HSE06 run on m-HfO2, complex of a Sr substitutional on Hf and a Ta substitutional on Hf, charge 0, spin 1/2, about C1 symmetry, nucleus: Hf with 7 O at 2.02 to 2.46 Å, 2.03 Å from the atom with the most spin finished: net unpaired spin inside the atomic Voronoi polyhedron = -0.016 electrons, integrated s spin density inside the atomic PAW sphere = -0.001 electrons, atomic p spin population ρ_p (PAW sphere) = -0.001 electrons, d-orbital spin population in the atom's PAW sphere = -0.015 electrons
r2SCAN+rVV10 run on NiCl2(10-14) with one added NiCl2 unit, added Ni atom (originally bonded to 4 Cl) carrying 2 C2H5 (the surface has 2 Cl fewer), 1.44 nm² cell finished: Bader atomic charge of Ni = 0.59 e, overall QTAIM (Bader) charge of the ligands = -0.29 e, Δz of the Ni atom (positive outward) = 0.19 Å, shortest Ni–surface bond length = 2.41 Å, remaining back-bond count of the Ni atom to the surface = 2
DLPNO-CCSD(T)/CBS//B3LYP-D4 plus ωB97M-V/SMD solvation run on aqueous cleavage of the Si-H bond of SiH(NH2)2-H (a cluster model of hydrogen-rich nitride or polysilazane) by HF, microsolvated by 3 extra waters, 1 mol/L etchant, associative route (remark: this method missed its lab check; probably overstates the barrier, as another protonated group would leave first) finished: Gibbs free energy of activation ΔG‡ at 25 °C for the greatest climb from the reactants or any previously reached minimum = 90.0 kJ/mol, per-bond log10 TST rate (rate in s⁻¹) for 1 M etchant at T = 25 °C = -3.0
HSE06 on r2SCAN geometries run on amorphous InGaZnO_x (In/Ga/Zn molar ratio 3/1/1), O atom (bonded to 4 In; 2.92 Å from the defect) at interstitial H (charge +1; as a hydroxyl; nearest metals In at 2.5 Å, Ga at 2.6 Å, Zn at 2.6 Å, In at 2.6 Å and In at 2.7 Å) (remark: such values missed their lab check; a learned potential made the glass) finished: ¹⁷O C_Q = 2.25 MHz
G0W0@ωB97X-D3(BJ)//ωB97X-D3(BJ) run on gaseous SbH2F, name: fluorodihydridoantimony (remark: not checked against measurements) finished: negative of the energy of occupied level 2 relative to vacuum, counted from the highest, degenerate levels grouped = 12.4 eV, negative of the energy of occupied level 3 relative to vacuum, counted from the highest, degenerate levels grouped = 14.4 eV, negative of the energy of occupied level 4 relative to vacuum, counted from the highest, degenerate levels grouped = 14.8 eV, negative of the energy of occupied level 5 relative to vacuum, counted from the highest, degenerate levels grouped = 19.2 eV, negative of the energy of occupied level 6 relative to vacuum, counted from the highest, degenerate levels grouped = 35.4 eV
HSE06 on r2SCAN geometries run on amorphous Ga-Zn oxide (Ga:Zn = 2:1), O atom (bonded to 3 Ga; 3.07 Å from the defect) at interstitial H (charge +1; as a hydroxyl; nearest metals Ga at 2.4 Å, Ga at 2.4 Å, Ga at 2.6 Å, Ga at 2.9 Å and Ga at 2.9 Å) (remark: such values missed their lab check; a learned potential made the glass; includes a lasting rearrangement of the glass) finished: ¹⁷O C_Q = 5.70 MHz
RPBE on rescaled r2SCAN geometries run on TaP (I41md), free-standing 0.57 nm thick (001) film, 4 atomic layers, unlike faces with the top one Ta-terminated, with 9 F atoms/nm² adsorbed in an ordered layer on the top face, 300 K, current along the more conductive in-plane <100> axis (remark: not checked against measurements) finished: ballistic conductance per unit width G/W = 5.60 G₀/nm, ballistic conductance per unit area = 0.756 ×10¹⁵ S/m², ballistic G/A as a fraction of the bulk value = 15.0, conductivity ratio σ/σ_bulk assuming equal, constant relaxation times = 12.7
B2GP-PLYP-D3(BJ)//ωB97X-D3(BJ) run on gas-phase dissociative electron attachment e⁻ + AlMe2(NC4H8) → AlMe(NC4H8) + CH3⁻, ligand: pyrrolidino (remark: not checked against measurements) finished: thermochemical threshold at 0 K = 3.54 eV
PBE0-D3(BJ) on r2SCAN+rVV10 geometries run on non-crystalline GeSe, one H2O molecule, most stable site in a single supercell, center 2.92 Å from the nearest unperturbed host atom, shortest guest–host distance d(H–Se) = 2.56 Å (remark: not checked against measurements; a learned potential made the glass) finished: solution energy (relative to the free gas, negative if bound) = -0.49 eV
r2SCAN+rVV10//rev-vdW-DF2 run on SiH3CH3(ads) → SiH2CH3(ads) + H(ads) on iPr-dad-precovered (0.6 nm⁻²) Co/Si-terminated CoSi(100), 1.56 nm² cell, iPr-dad: 1,4-diisopropyl-1,4-diazabutadiene (remark: the same calculation in rev-vdW-DF2 missed its lab check on clean surfaces' barriers; the slab's lower magnetic state isn't used; the clean surface's value is doubtful; the clean surface's cell may differ in width) finished: E_TS(covered) − E_TS(clean), both relative to the gas phase = 0.05 eV
r2SCAN run on zinc-blende GaAs (F-43m), O on As's site next to a vacancy of As, net spin 1 μB at charge -1 and 0 μB at charge -2, in a metastable form at charge -1 (remark: one charge is never the lowest (negative U); the same atoms are lower as another defect; such energies were too low in their lab check) finished: E_opt (vertical), electron photoionization to the conduction band from charge -2 = 0.43 eV, vertical transition energy for radiative hole capture, initial charge state -2 = 0.52 eV
PBE0-D3(BJ)/SMD//B3LYP-D4 run on aqueous cleavage of the Si-B bond of SiF3-BH3⁻ (a cluster model of boron-doped silicon) by water, neat H₂O, associative path, 3 added explicit H₂O (remark: this method missed its lab check) finished: Gibbs free energy of the reactant complex relative to the separated reactants at 25 °C = 23.5 kJ/mol, ΔG_TS1 vs. isolated reactants (Si–O bond making plus 2 H transfers, T = 25 °C) = 115.6 kJ/mol, ΔG of the first intermediate (adduct) vs. separated reactants at 25 °C = 97.3 kJ/mol, Gibbs free energy change from the isolated reactants to the second transition state (hydrogen transfer) at 25 °C = 135.1 kJ/mol, free energy of intermediate 2 (an adduct) with respect to the isolated reactants at 25 °C = 9.3 kJ/mol, G_rel of the 3rd TS (Si-B bond-breaking step, T = 25 °C, zero at isolated reactants) = 30.6 kJ/mol